DFT results

α-cristobalite SiO2(101) with 4.9 single silanols per nm², then modified (added HCl: 3.7 per nm²), recoil ejection of HCl from the surface, kick along the outward normal to the group HCl as a whole, which has no covalent bonds to the surface and whose Cl is outermost, 1.63 nm² cell at 0 K by DFT (r2SCAN) -> Cl-H bond length within the group (before the kick) 1.37 Å, H-Cl distance at its nearest contact with the surface (before the kick) 1.89 Å, total Bader charge of the group (before the kick) -0.07 e, Bader charge of the kicked Cl (before the kick) -0.48 e